[DD-PBE0 on HSE06 geometries] hexagonal La2O3, Ge_{La}-N_{O} associate, +1 charge state, spin-1/2, at the O site with 4 La neighbors at an average distance of 2.39 Å, near-C1 symmetry (remark: this charge is never the stable one): sum of Ge atomic spin populations = 0.00 electrons, sum of La atomic spin populations = 0.01 electrons, sum of N atomic spin populations = 0.82 electrons, sum of O atomic spin populations = 0.16 electrons